Calculated properties

[DFT-PBEsol] Au2Cu(001) surface (space group I4/mmm, No. 139), 22.9 Å thick (remark: doubtful): DOS within ~0.2 eV of EF = 0.265 states/eV per atom
[DFT-PBEsol] Ca2MgRuO6 (space group C2/m, No. 12), neutral Ru-site vacancy, 40-atom supercell, referenced to the pure elements: formation energy = 9.68 eV
[SG4] Zr4SnS8 (space group R-3m, No. 166), Zr-site Bi (site 1 of 2), 1 of 8 replaced (remark: doubtful: it includes the strain energy of another functional's geometry): substitution energy = 3.80 eV
[r2SCAN+rVV10] Nb14MoIn (space group P4/mmm, No. 123), Nb-site Ta (site 2 of 5), 1 of 28 replaced: DOS within ~0.4 eV of EF = 1.025 states/eV per atom
[r2SCAN+D3(BJ)] La3Rh2C2N3 (space group I4/mmm, No. 139): DOS within ~0.4 eV of EF = 0.263 states/eV per atom
[HISS] Rh5Cu(010) surface (space group C2/m, No. 12), 5.6 Å thick: DOS within ~0.2 eV of EF = 0.731 states/eV per atom
[PET-OMat-S (machine-learned potential)] InGaAs2 (space group P-4m2, No. 115), neutral In on the Ga site, 32-atom supercell, referenced to the pure elements: formation energy = 0.19 eV
[DFT-r2SCAN] SrPtCuAl5 (space group Imm2): formation energy from the elements = -0.61 eV/atom
[DFT-HSE06] EuPtGe3(100) surface (space group I4mm, No. 107), 4.4 Å thick: net magnetization = 1.46 μ_B/atom
[DFT-HSE06] La4Ga2Al(10-11) surface (space group R-3m, No. 166), 13.3 Å thick: DOS within ~0.2 eV of EF = 0.585 states/eV per atom
[DFT-r2SCAN] Ca3Au2Zn2Sb4 (space group P-3m1): DOS within ~0.4 eV of EF = 0.096 states/eV per atom
[DFT-r2SCAN] Pu(010) surface (space group Fddd, No. 70), 6.9 Å thick: mean nearest-neighbour distance = 2.319 Å, separation of the film's two opposite outermost atomic planes = 5.338 Å, closest atom–atom distance = 2.295 Å